DFT results

1. InGaZnO4 (P2/m), W on In's site, with its cations ordered, in its lowest form at each charge: HSE06 (remark: the supercell may bias an open shell's anisotropy; not checked against measurements) lowest eigenvalue of the elastic dipole tensor in charge state +2, with the Fermi level at the VBM (positive for lattice expansion) -6.1 eV, elastic dipole P_mid (intermediate eigenvalue, positive for outward expansion of the crystal), charge +2, EF = VBM -1.5 eV, highest principal component of the elastic dipole tensor, P_max (charge state +2, Fermi level at the valence band maximum, positive for expansion of the host) 9.5 eV
2. α-quartz SiO2 (P3221), Fe on Si's site, charge +1, spin 3/2, about C2 symmetry, nucleus: O with 2 Si at 1.60 to 1.63 Å, 4.22 Å from the atom with the most spin, mean of 2 alike, the lower in isotropic coupling's size of 2 such: r2SCAN on HSE06 geometries (remark: in a test radical the isotropic part was over 25% off the all-electron value) isotropic ¹⁷O hyperfine constant A_iso -0.83 MHz, ¹⁷O anisotropic hfi parameter (A∥ − a)/2 -0.58 MHz